Computed values

We ran r²SCAN on rhombohedral InGa3Al4Sb8 (R3m, #160) and found that its hole effective mass (harmonic mean over directions) is 0.179 m_0, its Hill-averaged shear modulus G_H is 31.54 GPa, its Hill-averaged Young's modulus is 78.95 GPa, its elastic constant C11 is 100.0 GPa and its elastic constant C12 is 31.86 GPa.
When InGa2As3 (Imm2) is calculated with PET-OMAD-S (machine-learned potential) (remark: without LO-TO splitting), the ω_max(Γ) is 252 cm^-1.
We ran MACE-MPA-0 (machine-learned potential) on cubic Li3Al (Fm-3m, #225) and found that its mean atomic volume is 16 Å^3/atom.
When Au2BrI (P-421m) is calculated with HSE06+D3(BJ) (remark: doubtful: it relaxed to a cell whose proportions differ from the given one's by over 8%), the elastic constant C13 is 17.33 GPa, the elastic constant C33 is 28.22 GPa, the elastic constant C44 is 8.28 GPa and the Voigt-Reuss-Hill Poisson ratio ν_VRH is 0.347.